Simulation summary

We ran rev-vdW-DF2 on the reaction Ru(chd)(CO)3* → Ru(cyclo[CH2CHCHCHCHCH])(CO)3* + H* on Ru(0001) precovered with 10.1 H per nm² (1.59 nm² cell, chd: 1,3-cyclohexadiene) (remark: the search may have missed a lower arrangement of the layer) and found that its C-H distance in the transition state (breaking bond) is 1.48 Å, its magnitude of the transition state's imaginary frequency (rigid slab) is 888 cm-1, its net Bader charge on the adsorbate in the transition state is -0.88 e and its zero-point correction to the forward barrier is -0.22 eV.